DFT results

When trigonal Mo4W5 (space group No. 164) (+4.5% shear strain between [1-100] and [0001]) is calculated with AM05, the mean density of states in a window of roughly ±0.2 eV centred on EF is 0.520 states/eV per atom and the shearing stress is 7.300 GPa.

We ran rev-vdW-DF2 on trigonal Zr2Se3Te (space group No. 156) (on the lattice of Pt2Se3Te) and found that its mean density of states in a window of roughly ±0.2 eV centred on EF is 0.230 states/eV per atom.

We ran HISS on tetragonal LaRu2Si2N (space group No. 139) and found that its mean density of states in a window of roughly ±0.2 eV centred on EF is 0.113 states/eV per atom.

When Mg3PtZn2 (space group P4/mmm) is calculated with r2SCAN+SOC, the mean density of states in a window of roughly ±0.2 eV centred on EF is 0.266 states/eV per atom.

When Pb5Ge3Si2 (space group R3m) (on the lattice of Sn5Ge3Si2) is calculated with AM05 (remark: doubtful), the mean density of states in a window of roughly ±0.2 eV centred on EF is 0.417 states/eV per atom.

We ran HSE on orthorhombic V5Fe (space group No. 65) and found that its mean density of states in a window of roughly ±0.2 eV centred on EF is 0.649 states/eV per atom.

When tetragonal Mn4Fe2GeSi (space group No. 115) (at 8 GPa) is calculated with GGA-PBEsol (remark: doubtful), the mean density of states in a window of roughly ±0.2 eV centred on EF is 0.376 states/eV per atom, the spin polarisation of the electronic states near the Fermi level is 60.39 % and the max. atomic spin moment ms is 2.262 μ_B.

We ran AM05 on hexagonal Ta4Nb3 (space group No. 191) (-2.4% biaxial strain in the (0001) plane) and found that its mean density of states in a window of roughly ±0.2 eV centred on EF is 0.833 states/eV per atom, its ΔE vs. the undeformed cell is 23.79 meV atom⁻¹ and its average in-plane normal stress (+ tensile, − compressive) is -9.662 GPa.